{"compound": "4H-silicon carbide", "system": "Zn dopant on a Si site, 4H polytype, charge -1, spin 1/2, on the hexagonal site of Si, about Cs symmetry, nucleus: C with 4 Si at 1.89 to 1.90 Å, 2.93 Å from the atom with the most spin, mean of 2 alike", "method": "PBEsol on HSE06 geometries", "remark": "a mean over unlike nuclei or directions", "isotropic ¹³C hyperfine coupling a [MHz]": 7.85, "axial ¹³C hyperfine coupling b (A∥ = a + 2b) [MHz]": 5.93, "net spin on the atom (in its Voronoi cell) [electrons]": 0.054}
{"compound": "cubic diamond (carbon)", "system": "C vacancy neighboring a C vacancy, charge +1, spin 1/2, about Cs symmetry, nucleus: C with 3 C at 1.49 to 1.50 Å, 3.07 Å from the atom with the most spin, mean of 2 alike", "method": "r2SCAN on HSE06 geometries", "remark": "may be spin-contaminated; in a test radical the isotropic part was over 25% off the all-electron value", "isotropic ¹³C hyperfine coupling a [MHz]": 158, "axial ¹³C hyperfine coupling b (A∥ = a + 2b) [MHz]": 38.8}